Simulation summary

Mg$_2$Cd$_2$SeS$_3$ in P1 / PBEsol / K$_0$ 55 GPa
MoW$_2$Co in Ama2 / r2SCAN+rVV10 / total magnetic moment per atom 0.56 μB/atom
In2AlP3 in Cmc21 / PBEsol / minimum optical phonon frequency ω$_{min}$ at the Γ point (imaginary modes negative) 57.38 1/cm / direction-averaged lattice contribution to the thermal conductivity at 300 K 25.98 W/mK / Tr(κ$_L$)/3 at 300 K with zero isotopic mass variance 26.05 W/mK
Ta$_4$Pd in I4/mmm / OFR2 / DOS within ~0.2 eV of E$_F$ 0.992 states/eV per atom